Calculated properties

| crystal | space group | case | theory | remark | result |
|---|---|---|---|---|---|
| trisilylamine adsorbed on hydroxylated hexagonal La2O3(0001), with 10.0 OH per nm² | - | coverage 0.83 per nm², intact | rev-vdW-DF2//r2SCAN+rVV10 | not checked against measurements; one of several forms of this termination; the surface is metastable, as it has a lower form; a bond of the surface opens | ΔE_ads (negative means binding) -0.92 eV |
| gas-phase ligand exchange TaH3Cp2 + Al(CH3)3 → TaH2(CH3)Cp2 + AlH(CH3)2 | - | - | PW6B95-D3(BJ)//ωB97X-D3(BJ) | not checked against measurements | enthalpy change from reactants to products at 298 K 66.2 kJ mol⁻¹ |
| Ti-substituted Hf0.5Zr0.5O2 with the tetragonal P42/nmc structure and an Ti cation fraction of 12.5% | - | clamped to the polar phase's (001) plane at -2% biaxial strain, in its own lowest orientation, one quasi-random Hf14Zr14Ti4O64 cell | HSE06 on r2SCAN+rVV10 geometries | not checked against measurements; the tetragonal cell is distorted, and is tetragonal only on average | highest occupied level relative to that of the polar Pca2_1 film, aligned at the anions -0.17 eV; CBM position referenced to the CBM of the polar Pca21 film, using anion alignment 0.15 eV |
| 2H-MoS2 | P6_3/mmc, hexagonal | (C_S–W_Mo) defect complex, 2H polytype, at the measured lattice, charge -1, Cs symmetry | DFT (PBEsol) | - | d(C–W) at the defect 2.033 Å |
| Hf | P6_3/mmc, hexagonal | in shear on (0001) along [2-1-10], other stresses relaxed | r2SCAN meta-GGA | not checked against measurements | engineering shear strain at peak shear stress 17.5 % |
| Zn in place of one Mo atom 4.6 Å below the Mo/Si-terminated tetragonal MoSi2(110) surface | - | - | rev-vdW-DF2 | - | Zn height above the topmost atoms of the clean surface -4.36 Å; off-center displacement of Zn 0.20 Å; nearest Zn–Si separation 2.62 Å; nearest Zn–Mo separation 3.06 Å; Bader charge of the zinc atom 0.23 e; largest host-lattice atomic displacement u_max 0.17 Å |
| gaseous TiCl4(OH2) | - | name: aquatetrachlorotitanium | G0W0@ωB97X-D3(BJ)//ωB97X-D3(BJ) | not checked against measurements | ionization energy of occupied level 1, counted from the highest, degenerate levels grouped 11.3 eV; ionization energy of occupied level 2, counted from the highest, degenerate levels grouped 11.7 eV; ionization energy of occupied level 3, counted from the highest, degenerate levels grouped 11.9 eV; ionization energy of occupied level 4, counted from the highest, degenerate levels grouped 12.4 eV; ionization energy of occupied level 5, counted from the highest, degenerate levels grouped 12.5 eV; ionization energy of occupied level 6, counted from the highest, degenerate levels grouped 12.8 eV |
| monoclinic Ga2O3 | - | P_O, on the O site with 4 Ga neighbours at a mean 2.01 Å, net spin 1 μB at charge +4 and 0 μB at charge +3 | HSE06 + one-dimensional multiphonon theory | it has rearranged away from the named sites; one charge is never the lowest (negative U); the same atoms are lower as another defect; an unsure charge correction; one vibration describes it poorly; other routes probably dominate; such values missed their lab check badly, and real capture can be far faster | electron capture cross section by direct multiphonon emission at 300 K for the defect in charge state +4 2.9e-17 cm²; electron capture cross section by direct multiphonon emission at 150 K for the defect in charge state +4 3.2e-17 cm²; electron capture cross section by direct multiphonon emission at 450 K for the defect in charge state +4 3.7e-17 cm²; electron trapping coefficient at 300 K via direct multiphonon emission, trap charge state +4 prior to capture 6.4e-10 cm³/s; local Arrhenius activation energy of the electron-capture cross-section σn at about 300 K, trap charge +4 before capture 0.01 eV |
| rutile TiO2 with 3 B for Ti and 1 interstitial B in 16 formula units | - | lowest arrangement found, stress-free, space group P1 | r2SCAN+rVV10 | not checked against measurements; the rutile cell can't hold a distortion that may lower it | fractional contribution of oxygen to the valence band edge 0.97; CBM Ti fraction 0.91; CBM O fraction 0.08 |
| a free-standing (100) film of 6 cation layers cut from α-PbO2-type (Pbcn) GeO2 | - | indexed on a 4.3 × 5.3 × 4.8 Å cell, with 3 H2O taken up on each face per 25 Å² cell | r2SCAN+rVV10 | not checked against measurements | relative energy (bulk P42/mnm rutile plus free H2O at 0 K taken as zero) -83.2 meV per cation; bulk energy of the corresponding polymorph with respect to rutile (P42/mnm) 99.7 meV per cation |
| gas-phase dissociative ionization e⁻ + Ge(NH2)(dmamp) → Ge(NH2) + dmamp⁺ (rearranged) + 2 e⁻ | - | dmamp: 1-dimethylamino-2-methyl-2-propoxo | PBE0-D3(BJ)//ωB97X-D3(BJ) | not checked against measurements | thermochemical threshold at 0 K 8.77 eV |
| vitreous TiSi2O6 | - | one Ne atom, at one cell's lowest site, centred 2.91 Å from the nearest atom of the undisturbed glass, closest contact Ne to O 3.11 Å | r2SCAN+rVV10 | not checked against measurements; a learned potential made the glass; bonds of the glass change; counted from a lower form of the glass | solution energy E_sol (gas-phase reference, negative = bound) -0.18 eV; solution-energy zero-point correction ΔE_ZPE 0.01 eV |
| amorphous Ga-Zn oxide (Ga:Zn = 2:1) | - | O atom (bonded to 3 Ga; 2.25 Å from the defect) at interstitial H (charge -1; as a hydroxyl; nearest metals Ga at 2.4 Å, Zn at 2.5 Å, Zn at 2.7 Å, Ga at 3.2 Å and Ga at 3.2 Å) | r2SCAN meta-GGA | such values missed their lab check; a learned potential made the glass; metals trap two of the electrons | electric quadrupole coupling constant C_Q of the O-17 nucleus 5.82 MHz; η (EFG) 0.31 |
| the reaction AlClF* → AlF* + Cl* on Al-terminated D023-ZrAl3(110) | - | - | rev-vdW-DF2 | - | dTS(Al-Cl), breaking bond 3.04 Å; magnitude of the imaginary frequency at the transition state in the rigid-slab approximation 85 cm^-1; Q_ads^TS (Bader, net) -0.94 e; zero-point energy contribution to the forward activation barrier -0.02 eV |
| amorphous In-Ga-Zn oxide (In:Ga:Zn = 1:4:1) | - | O atom (bonded to 3 Ga; 3.92 Å from the defect) at interstitial H (charge +1; as a hydroxyl; nearest metals Ga at 2.4 Å, Zn at 2.5 Å, Ga at 3.1 Å, Ga at 3.2 Å and Ga at 3.3 Å) | HSE06 on r2SCAN geometries | such values missed their lab check; a learned potential made the glass; includes a lasting rearrangement of the glass | electric quadrupole coupling constant C_Q of the O-17 nucleus 6.41 MHz |
| In-Ga-Zn oxide (amorphous, 1:1:2 metal atomic ratio) | - | O atom (bonded to 2 Ga and 1 Zn; 3.66 Å from the defect) at an O vacancy with one H 3.1 Å away (charge -1; as H on metal; the missing O was bonded to 2 Ga and 1 Zn; the metals nearest to the vacant site are In at 1.8 Å, Zn at 2.1 Å, Ga at 2.7 Å, In at 3.0 Å and Ga at 3.1 Å) | LAK on r2SCAN geometries | such values missed their lab check; a learned potential made the glass; it may ionize in a larger cell; metals trap two of the electrons, and in HSE06 such forms are almost never as stable as charge +1 | electric quadrupole coupling constant C_Q of the O-17 nucleus 4.60 MHz |
| theta-Al2O3 | C2/m | interstitial Zr, in the lowest form on its migration path | HSE06 hybrid DFT | a rival form or path lies close; not checked against measurements | relaxation volume for q = +2, EF at the VBM 24.8 Å³; defect relaxation volume in charge state +2 at EF = E_CBM 39.3 Å³ |
| gaseous IrCp(C2H4)(CO) | - | name: carbonyl(cyclopentadienyl)(ethylene)iridium | binary-encounter-Bethe (BEB) theory on G0W0 levels//ωB97X-D3(BJ) | not checked against measurements | ⟨σ_ion v⟩ for Maxwellian electrons at kT_e = 2 eV 1.5e-15 m³/s; ⟨σ_ion v⟩ for Maxwellian electrons at kT_e = 3 eV 8.9e-15 m³/s; ⟨σ_ion v⟩ for Maxwellian electrons at kT_e = 5 eV 4.7e-14 m³/s; ⟨σ_ion v⟩ for Maxwellian electrons at kT_e = 10 eV 2.1e-13 m³/s |
| bare wurtzite ZnO(10-10) | - | ordered monolayer of the carboxylic acid C13H10O2 (R-COOH → RCOO* + H*, R = biphenyl-4-yl, H* on a surface anion), 2.98 molecules per nm², 1 per cell | rev-vdW-DF2 | not checked against measurements | per-molecule reaction energy ΔEr (from the uncoated surface and gaseous reactant, ΔEr < 0 favorable) -2.97 eV; reaction energy per unit area relative to the uncoated surface and gas-phase molecules (negative = favorable) -8.8 eV/nm² |
| free-standing rs-GaN(100) (bulk space group Fm-3m, thickness of 8 cation layers) | - | 2×2 cell, with 2 H2O taken up on each face per 36 Å² cell | r2SCAN+rVV10 | not checked against measurements; it may have no barrier to the lower form; sensitive to the arrangement of H; only metastable; the k-mesh can miss a band edge | EA (bulk band edge, mean of both faces) 0.38 eV |
| hydroxylated α-cristobalite SiO2(101) with 4.9 single silanols per nm² | - | reaction O-Cu(hfac)* + H2 → O-CuH* + Hhfac (co-reactant's ligand exchange; following O-H* + Cu(hfac)2 → O-Cu(hfac)* + Hhfac; the grafted Cu is bonded to one O of the surface), 1.63 nm² cell | r2SCAN+rVV10 | this method missed its lab check on barriers | activation barrier relative to the adsorbed state 1.10 eV; apparent barrier referenced to separated reactants 0.88 eV; backward barrier from the adsorbed products 0.04 eV; ΔE‡_overall, largest rise from any state to a subsequent one, desorption step included 1.78 eV |
| C | Fd-3m, cubic | (N_C–V_C) defect complex, charge 0, spin 1/2, about Cs symmetry, nucleus: C with 3 C at 1.49 to 1.51 Å, 2.68 Å from the atom with the most spin | r2SCAN on HSE06 geometries | may be spin-contaminated | N↑ − N↓ in the atom's Voronoi cell -0.521 electrons |
| a-InZnO (In:Zn = 1:3) | - | In atom (neighbours O at 2.08, 2.09, 2.17, 2.26, 2.28 and 2.28 Å; nearest metal Zn at 3.01 Å; 2.67 Å from the defect) at interstitial H (charge +1; as a hydroxyl; nearest metals Zn at 2.4 Å, Zn at 2.5 Å, In at 2.6 Å, In at 2.7 Å and In at 2.7 Å) | r2SCAN meta-GGA | such values missed their lab check, which had only other elements; a learned potential made the glass | QCC C_Q for In-115 -226 MHz; η (EFG) 0.31 |
| reaction Ru(chd)(CO)2* → Ru(CO)2* + chd* on Al/Ru-terminated RuAl(110) | - | chd: 1,3-cyclohexadiene | harmonic transition-state theory on r2SCAN+rVV10//rev-vdW-DF2 | the same calculation in rev-vdW-DF2 missed its lab check on barriers; DFT didn't follow the whole path; the slab's lower magnetic state isn't used | decadic logarithm of the forward rate coefficient in s⁻¹ at 200 °C 2.0; decadic logarithm of the forward rate coefficient in s⁻¹ at 300 °C 4.0; decadic logarithm of the forward rate coefficient in s⁻¹ at 400 °C 5.4; log10(k_rev/s⁻¹) at 300 °C, per site at unit coverages 3.4 |
| otherwise clean AlAs(110) surface | - | reaction Ga(CH3)2* → GaCH3* + CH3* (decomposition of an adsorbed fragment; the group's CH3 moves to a surface Al atom that is three or more bonds from its site, and its Ga atom bonds to a surface As atom that is two bonds from its site) at two bonded surface atoms (Al-CH3 and As-Ga(CH3)2), 1.36 nm² cell | ωB97M-V//r2SCAN+rVV10 | not checked against measurements | energy of reaction 0.68 eV; ΔE to the best-site product found 0.12 eV |
| V_O containing one H in amorphous In_1Sn_1Zn_1O_x | - | - | HISS | a learned potential made the glass; not checked against measurements; some of its traps are shallow in r2SCAN, and may ionise in a larger cell; at some sites another trap is over 1 eV lower | site-to-site standard deviation of the +1/-1 thermodynamic transition level 0.45 eV; standard deviation over sites of the transition level ε(+1/-1), including any exothermic hop at each charge 0.35 eV |
| Pca2_1 Hf0.5Zr0.5O2 (100) slab in vacuum (3 cation layers) | - | polar axis c, Hf and Zr in alternate planes, bare | r2SCAN on r2SCAN+rVV10 geometries | not checked against measurements; it may have no barrier to the lower form; only metastable | surface energy (mean of both faces) 1.99 J/m²; energy with respect to the bulk monoclinic (P21/c) phase 1111.0 meV per cation; vacuum level offset ΔE_vac (positive polar face minus negative polar face) -0.12 eV |
| Ir-site S at the [1-10] symmetric tilt Σ3 (112) grain boundary in CsCl-type IrAl | - | substituting on the most open Ir site, one solute atom per 0.88 nm² | r2SCAN meta-GGA | not checked against measurements | segregation energy relative to a substitutional site in bulk IrAl (negative = favorable segregation) -0.59 eV |
| O-deficient orthorhombic Pca2_1 ZrO2 with uncompensated vacancies on 1.56% of the O sites | - | (111) film at +2% biaxial strain, Zr32O63 cell, uniform polarization reversal with oxygen crossing the cation planes, through Pbcm | r2SCAN+rVV10 | this method missed its lab check; real films switch at far lower fields | theoretical intrinsic coercivity from the steepest slope of the polarization-reversal path, forward 14.1 MV/cm; theoretical intrinsic coercivity from the steepest slope of the polarization-reversal path, backward 14.3 MV/cm |
| F-43m phase of AlAs with Be-for-Al substitution at 6.25% of the Al positions (doping level 1.4×10²¹ cm⁻³) | - | periodic array of neutral dopants, at the undoped r2SCAN lattice, no spin-orbit coupling | r2SCAN meta-GGA | the same calculation in HSE06 missed its lab check | rigid-band optical mass of the undoped host at the same hole density 0.578 m0; unscreened ħω_p (undoped host, rigid bands, same hole concentration) 1.80 eV |
| OH adsorbed on the (110) face of molybdenum with an existing adlayer of 2.3 EtCp/nm² | - | 1.75 nm² cell | r2SCAN+rVV10//rev-vdW-DF2 | the same calculation in rev-vdW-DF2 missed its lab check on clean surfaces | formation energy w.r.t. H2O(g) + H2(g) -1.32 eV |
| hydroxylated anatase TiO2(001), with 4.7 terminal OH per nm² | - | recoil ejection of H from the surface, kick along the outward normal to the H atom, which has 1 H-O bond to the surface and is outermost, 1.28 nm² cell at 0 K | r2SCAN meta-GGA | not checked against measurements | energy to remove a neutral H atom to infinity without relaxation 5.32 eV |